| compound | system | functional | d(Ir–F) at the transition state for the bond being cleaved [Å] | magnitude of the imaginary vibrational wavenumber at the saddle point, slab kept rigid [cm⁻¹] | net Bader charge of the adsorbate at the transition state [e] | zero-point vibrational energy correction to the forward reaction barrier [eV] |
|---|---|---|---|---|---|---|
| IrF₆* → IrF₅* + F* on Ir(111) precovered with 5.8 CO/nm² | 1.03 nm² cell | rev-vdW-DF2 | 2.64 | 103 | -1.48 | -0.01 |